DFT results

Crystal  System  Functional  Remark  Reacting C-O distance at the transition state (shorter of two) [Å]  Reacting C-O distance at the transition state (longer of two) [Å]  Reacting Mo-O distance at the transition state [Å]
amorphous MoO3 with 4.1 × 10¹⁴ OH/cm² (model of Mo native oxide)  reaction O-[C6H11]* + MoO2Cl2 → O-MoOCl2(O[C6H11])* at a full inhibitor layer of 3-hexyne (bound by hexyne + H* → C6H11*; 2.7 per nm²), 1.46 nm² supercell  r²SCAN+rVV10  one patch of a glass that a learned potential made  1.33  1.85  3.52